diffusion of the interstitial O along the Σ5 (310)[001] symmetric tilt grain boundary in CsCl-type IrAl by PBEsol (remark: not checked against measurements) => E$_{seg}$ relative to the same defect in bulk IrAl (negative = bound) -2.92 eV
diffusion of the Al self-interstitial along the coincidence interface of IrAl(110) with Ta-terminated WC-type TaN(0001), matched at 9:16 surface cells, rotated by 5.9°, TaN strained by -0.4% and -4.2% by RPBE (remark: the same calculation in r2SCAN missed its lab check; an idealized interface) => E$_{seg}$ relative to the same defect in bulk IrAl (negative = bound) -3.68 eV
diffusion of the Al self-interstitial along the metastable form of the coincidence interface of IrAl(110) with O-terminated α-quartz SiO2(0001), matched at 10:6 surface cells, rotated by 0°, SiO2 strained by 1.4% and -0.6% by RPBE (remark: the same calculation in r2SCAN missed its lab check; an idealized interface; the clean interface may be only metastable) => E$_{seg}$ relative to the same defect in bulk IrAl (negative = bound) -9.49 eV